First-principles data

Calculations on Hg1 O2 Sr1 (R-3m) with an optimally tuned hybrid (PBE-based) yield a tuned SR EXX fraction of 24.8 % and a spread of the Wannier function used for tuning of 1.40 Å². With PBE, we obtain for Gd1 Mg1 Pd1 (P-62m) a maximum on-site magnetic moment of 7.02 μ_B, a μ_0M_s of 0.00 T, an unsigned degree of spin polarisation at EF of 0.0 % and a min(E_non-FM) − EFM of -7 meV per magnetic atom.